When PdPtS4 [#10] is calculated with DFT (PBE), the density of states within about 0.2 eV of the Fermi level is 0.207 states/eV per atom.
We ran DFT-LDA on Ge at the Ga position (6-fold site) in AlGa3Mg2O8 [#44] (on 1 of 6 sublattice sites) and found that its substitution energy is 2.47 eV.
We ran PET-OMat-S (machine-learned potential) on Pb at the Al position in AlInSc2O6 [#146] (on 1 of 4 sublattice sites) and found that its substitution energy is 6.28 eV.
We ran revPBE on a (100)-oriented Al2GaLi3O6 surface [#12] (slab thickness = 4.3 Å) and found that its calculated smallest direct gap is 2.341 eV.